Simulation summary

Task: estimate the r²SCAN result for Ba4Ru3O10 [Cmce].
Answer: electron density of states mass 10 m_e, effective density of conduction states at 300 K 8.1e+20 per cm³, distance to the next conduction band of its spin 0.00 eV, hole mass 6.5 m_e, hole density of states mass 12 m_e and effective density of valence states at 300 K 1e+21 per cm³

Q: What does r²SCAN give for Zn₁₁CrHf [C2/m]?
A: The net moment is 0.0 μB/atom.

Q: What does r2SCAN shifted to the HSE06 gap + SOC give for BiGaO3 [R3c]?
A: The refractive index at 589 nm (across c) is 2.47 and the refractive index at 589 nm (along c) is 2.39.

Task: estimate the r2SCAN+U result for PuRb₂CsCl₅ [Immm].
Answer: magnetisation 0.21 T